| formula | symmetry | case | functional | binding energy with respect to the top of the valence band [eV] |
|---|---|---|---|---|
| K4OsO6 | R-3c | K 2p3/2 core level | HSE06 | 289.65 |